Computed values

| crystal | symmetry | system | theory | theoretical Kane energy at the minimum direct band gap [eV] |
|---|---|---|---|---|
| NaAg(NO2)2 | Cm | gap: HSE06, wavelength: 589, thickness: 500 | r2SCAN | 0.06 |